First-principles data

We ran ωB97X-D3(BJ) on the gas-phase protolysis TaCp(CO)4 + CH3OH → Ta(CH3O)(CO)4 + CpH and found that its activation entropy at 298 K and 1 bar (from separated reactants, singlet path) is -163.9 J/(mol K) and its zero-point contribution to the activation enthalpy (from separated reactants, singlet path) is -10.5 kJ/mol.

We ran ωB97X-D3(BJ) on the gas-phase reaction Hf(MeCp)2(CH3)2 + Si(OH)(CH3)(OSiH3)2 → Hf(OSi(CH3)(OSiH3)2)(MeCp)(CH3)2 + MeCpH (second reactant: a molecular model of a silanol beside a methyl; surface modeled: a low-k organosilicate; MeCpH: 1-methylcyclopentadiene) and found that its activation entropy at 298 K and 1 bar (from separated reactants, singlet path) is -219.2 J/(mol K) and its zero-point contribution to the activation enthalpy (from separated reactants, singlet path) is -10.1 kJ/mol.

When the gas-phase ligand exchange WH3Cl2 + SiH4 → WH4Cl + SiH3Cl is calculated with ωB97X-D3(BJ), the activation entropy at 298 K and 1 bar (from separated reactants, doublet path) is -141.8 J/(mol K) and the zero-point contribution to the activation enthalpy (from separated reactants, doublet path) is 6.8 kJ/mol.

We ran ωB97X-D3(BJ) on the gas-phase abstraction Ru(CH2CHCH2)2(cod) + H → Ru(cyclo[CH2CH2CHCHCH2CHCHCH])(CH2CHCH2)2 + H2 (cod: 1,5-cyclooctadiene) and found that its activation entropy at 298 K and 1 bar (from separated reactants, doublet path) is -90.2 J/(mol K) and its zero-point contribution to the activation enthalpy (from separated reactants, doublet path) is -6.8 kJ/mol.

We ran ωB97X-D3(BJ) on the gas-phase reaction MoO2(acac)2 + cyclo[NHSiH2NHSiH2] → MoO(cyclo[NSiH2NHSiH2])(acac)2(OH) (second reactant: a molecular model of a silazane ring of two Si; surface modeled: silicon nitride; acac: acetylacetonate) (remark: a structure keeps a stray imaginary mode) and found that its activation entropy at 298 K and 1 bar (from separated reactants, singlet path) is -198.3 J/(mol K) and its zero-point contribution to the activation enthalpy (from separated reactants, singlet path) is -4.2 kJ/mol.

When the gas-phase insertion WH2Cp2 + SiF2 → WH(SiHF2)Cp2 is calculated with ωB97X-D3(BJ), the activation entropy at 298 K and 1 bar (from separated reactants, singlet path) is -172.0 J/(mol K) and the zero-point contribution to the activation enthalpy (from separated reactants, singlet path) is 1.5 kJ/mol.

We ran ωB97X-D3(BJ) on the gas-phase protolysis Ga(C2H5)2(CH3O) + CH3OH → Ga(C2H5)(CH3O)2 + C2H6 and found that its activation entropy at 298 K and 1 bar (from separated reactants, singlet path) is -176.3 J/(mol K) and its zero-point contribution to the activation enthalpy (from separated reactants, singlet path) is -4.5 kJ/mol.

We ran ωB97X-D3(BJ) on the gas-phase conversion of MoCl₃I₂ to MoCl₂I₃ via protonolysis by HI with release of HCl and found that its activation entropy at 298 K and 1 bar (from separated reactants, doublet path) is -155.6 J/(mol K) and its zero-point contribution to the activation enthalpy (from separated reactants, doublet path) is -2.1 kJ/mol.

When the gas-phase silylation CuI + SiHCl3 → Cu(SiCl3) + HI is calculated with ωB97X-D3(BJ), the activation entropy at 298 K and 1 bar (from separated reactants, singlet path) is -133.4 J/(mol K) and the zero-point contribution to the activation enthalpy (from separated reactants, singlet path) is -7.8 kJ/mol.

When the gas-phase protolysis WH(CH3O)Cp2 + CH3OH → W(CH3O)2Cp2 + H2 is calculated with ωB97X-D3(BJ), the activation entropy at 298 K and 1 bar (from separated reactants, singlet path) is -145.4 J/(mol K) and the zero-point contribution to the activation enthalpy (from separated reactants, singlet path) is -14.0 kJ/mol.

We ran ωB97X-D3(BJ) on the gas-phase protolysis SiH3N(CH3)2 + HN(CH3)2 → SiH2(N(CH3)2)2 + H2 and found that its activation entropy at 298 K and 1 bar (from separated reactants, singlet path) is -177.7 J/(mol K) and its zero-point contribution to the activation enthalpy (from separated reactants, singlet path) is -5.7 kJ/mol.

We ran ωB97X-D3(BJ) on the gas-phase abstraction Hf(CH3O)4 + O → Hf(CH3O)3(HCHO) + OH and found that its activation entropy at 298 K and 1 bar (from separated reactants, triplet path) is -108.6 J/(mol K) and its zero-point contribution to the activation enthalpy (from separated reactants, triplet path) is -4.7 kJ/mol.